DFT results

Si (elemental silicon), interstitial germanium, net magnetization 1 μB (q = +1), 0 μB (q = 0), metastable geometry for q = +1 / HISS + one-dimensional multiphonon theory with HSE06 coupling (remark: one charge is never the lowest (negative U); from an extrapolated curve; other routes probably dominate; such values missed their lab check badly, and real capture can be far faster) / electron-capture cross section of the +1 charge state at 300 K, direct multiphonon process 1.4e-19 cm²
α-quartz silicon(IV) oxide (P3$_2$21), vacancy-tin pair (V$_\text{O}$–Sn$_\text{Si}$), N↑ − N↓ equivalent to 1 μB at q = +1 and 0 μB at q = 0 / DD-r2SCAN + one-dimensional multiphonon theory with HSE06 coupling (remark: one charge is never the lowest (negative U); one vibration describes it poorly; near or past the s-wave limit, so it only shows fast capture; such values missed their lab check badly, and real capture can be far faster) / hole-capture cross section of the 0 charge state at 300 K, direct multiphonon process 5.3e-17 cm²
baddeleyite (zirconium oxide), tellurium-for-oxygen substitution, 4-coordinate O site, mean O–Zr bond length 2.21 Å, spin-only moments 1 μB (charge +3) and 0 μB (charge +2), charge +2 in a higher-lying local minimum / DD-r2SCAN + one-dimensional multiphonon theory with HSE06 coupling (remark: it has rearranged away from the named sites; one charge is never the lowest (negative U); other routes probably dominate; such values missed their lab check badly, and real capture can be far faster) / electron-capture cross section of the +3 charge state at 300 K, direct multiphonon process 5.7e-21 cm²
4H-carborundum, hydrogen-nitrogen pair (H$_\text{i}$–N$_\text{C}$), at the k site of C, total magnetic moment 0 μ_B for q = +2 and 1 μ_B for q = +1 / DD-r2SCAN + one-dimensional multiphonon theory with HSE06 coupling (remark: a lower electronic state was found; it has rearranged away from the named sites; one charge is never the lowest (negative U); the pair isn't bound at some charges; one vibration describes it poorly; such values missed their lab check badly, and real capture can be far faster) / hole-capture cross section of the +1 charge state at 300 K, direct multiphonon process 1.1e-19 cm²
monoclinic hafnium dioxide (P2$_1$/c), iridium-for-hafnium substitution, N↑ − N↓ equivalent to 1 μB at q = -2 and 0 μB at q = -3 / DD-r2SCAN + one-dimensional multiphonon theory with HSE06 coupling (remark: one charge is never the lowest (negative U); such values missed their lab check badly, and real capture can be far faster) / electron-capture cross section of the -2 charge state at 300 K, direct multiphonon process 2.5e-20 cm²
wurtzite ZnO (P63mc), vacancy of O next to interstitial H, net spin 1 μB at charge +2 and 0 μB at charge +1, in a metastable form at charge +1 / DD-r2SCAN + one-dimensional multiphonon theory with HSE06 coupling (remark: one charge is never the lowest (negative U); the pair isn't bound at some charges; from an extrapolated curve; other routes probably dominate; such values missed their lab check badly, and real capture can be far faster) / hole-capture cross section of the +1 charge state at 300 K, direct multiphonon process 2.7e-20 cm²
beta-gallia, oxygen divacancy (V$_\text{O}$–V$_\text{O}$), first O site 3-coordinate by Ga, mean 1.87 Å, second O site 3-coordinate by Ga, mean 1.87 Å, spin-only moments 1 μB (charge +1) and 0 μB (charge 0), charge +1 in a higher-lying local minimum / DD-r2SCAN + one-dimensional multiphonon theory with HSE06 coupling (remark: one charge is never the lowest (negative U); other routes probably dominate; such values missed their lab check badly, and real capture can be far faster) / electron-capture cross section of the +1 charge state at 300 K, direct multiphonon process 1.1e-16 cm²
Ge (germanium), hydrogen-tin pair (H$_\text{i}$–Sn$_\text{Ge}$), N↑ − N↓ equivalent to 1 μB at q = 0 and 0 μB at q = -1 / r2SCAN + one-dimensional multiphonon theory with HSE06 coupling (remark: one charge is never the lowest (negative U); the carrier changes its orbital on the way; from an extrapolated curve; other routes probably dominate; such values missed their lab check badly, and real capture can be far faster) / electron-capture cross section of the 0 charge state at 300 K, direct multiphonon process 9.4e-18 cm²
bixbyite indium sesquioxide (Ia$\bar{3}$), molybdenum-for-indium substitution, In site type: 6 × O at mean 2.19 Å, spin polarization 0 μB at q = +3 and 1 μB at q = +2 / HISS + one-dimensional multiphonon theory with HSE06 coupling (remark: other routes probably dominate; such values missed their lab check badly, and real capture can be far faster) / electron-capture cross section of the +3 charge state at 300 K, direct multiphonon process 2.4e-16 cm²
beta-trisilicon tetranitride, cadmium-for-silicon substitution, N↑ − N↓ equivalent to 1 μB at q = -1 and 0 μB at q = -2 / r2SCAN + one-dimensional multiphonon theory with HSE06 coupling (remark: from an extrapolated curve; such values missed their lab check badly, and real capture can be far faster) / hole-capture cross section of the -2 charge state at 300 K, direct multiphonon process 3.5e-14 cm²
diamond (carbon), substitutional arsenic, N↑ − N↓ equivalent to 0 μB at q = +1 and 1 μB at q = 0 / r2SCAN + one-dimensional multiphonon theory with HSE06 coupling (remark: the carrier changes its orbital on the way; depends on the cell's size; from an extrapolated curve; near or past the s-wave limit, so it only shows fast capture; such values missed their lab check badly, and real capture can be far faster) / electron-capture cross section of the +1 charge state at 300 K, direct multiphonon process 8.8e-14 cm²
InP (indium monophosphide), gallium-for-phosphorus substitution, N↑ − N↓ equivalent to 2 μB at q = 0 and 1 μB at q = -1 / HSE06 + one-dimensional multiphonon theory (remark: the spin is unsure; the carrier changes its orbital on the way; from an extrapolated curve; other routes probably dominate; depends on where the coupling is taken; such values missed their lab check badly, and real capture can be far faster) / electron-capture cross section of the 0 charge state at 300 K, direct multiphonon process 8.8e-21 cm² / electron-capture cross section of the 0 charge state at 150 K, direct multiphonon process 3.2e-21 cm² / electron-capture cross section of the 0 charge state at 450 K, direct multiphonon process 1.2e-20 cm² / electron trapping coefficient at 300 K via direct multiphonon emission, trap charge state 0 prior to capture 3.6e-13 cm³/s / thermal activation energy of σ$_n$ near 300 K, electron capture at q = 0 0.03 eV